Na$_3$Pt$_4$Ge$_4$ (space group I$\bar{4}$3m, no. 217), structure optimized with r2SCAN; LAK + Boltzmann transport with a constant mean free path (remark: the same calculation in r2SCAN missed its lab check); ordinary Hall coefficient R$_0$ in the weak-field limit at 295 K (negative for electron-like carriers): 2.33 ×10⁻¹⁰ m³/C
L21 ScNi$_2$In, structure optimized with r2SCAN; HSE06 + Boltzmann transport with a constant relaxation time (remark: the same calculation in r2SCAN missed its lab check on Hall coefficients for a constant mean free path); ordinary Hall coefficient R$_0$ in the weak-field limit at 295 K (negative for electron-like carriers): 0.380 ×10⁻¹⁰ m³/C
rock-salt HgTe, structure optimized with r2SCAN; LAK + Boltzmann transport with a constant relaxation time (remark: the same calculation in r2SCAN missed its lab check on Hall coefficients for a constant mean free path; without dispersion, so weakly bound layers or chains may lie too far apart; the lattice has imaginary phonons at 295 K in one or more functionals; the mean Hall coefficient's sign depends on the scattering that is assumed); ordinary Hall coefficient R$_0$ in the weak-field limit at 295 K (negative for electron-like carriers): -2.56 ×10⁻¹⁰ m³/C
CuAu-type LiBi, structure optimized with r2SCAN; HSE06 + Boltzmann transport with a constant relaxation time (remark: the same calculation in r2SCAN missed its lab check on Hall coefficients for a constant mean free path; a component's sign depends on the scattering that is assumed; so anisotropic that a polycrystal's value can lie far from the mean); weak-field ordinary Hall coefficient at 295 K with the magnetic field along the a axis: 0.709 ×10⁻¹⁰ m³/C; low-field ordinary R$_H$ (295 K, H ∥ c): -0.344 ×10⁻¹⁰ m³/C; directional mean of the ordinary Hall coefficient for ω$_{cτ}$ ≪ 1 at 295 K (R$_H$ < 0 for electrons): 0.358 ×10⁻¹⁰ m³/C